First-principles data

rev-vdW-DF2 predicts that N adsorbed on Mo(111) (the most weakly bound atom of an adsorbed layer of 5.8 N atoms/nm² (3 per cell), with the others left on the surface, most stable site) has a N vibrational frequency (lowest of three modes, frozen lattice) of 286 1/cm, a wavenumber ν̃ of the second highest of three localised nitrogen vibrations in a static lattice of 370 1/cm and a highest of three vibrational eigenfrequencies with only the N atom free to move of 569 1/cm.